{"formula": "orthorhombic Cs2KRbAu4Se4", "sg": "No. 44", "xc": "HISS", "calculated smallest direct gap [eV]": 3.161}
{"formula": "tetragonal CoRh4Al5", "sg": "No. 83", "xc": "PBEsol", "elastic constant C33 [GPa]": 326.4, "elastic constant C44 [GPa]": 125.8, "Poisson's ratio (Hill average)": 0.273, "longitudinal speed of sound in a polycrystal [km/s]": 6.739, "transverse speed of sound in a polycrystal [km/s]": 3.768, "elastic Debye temperature [K]": 534.2}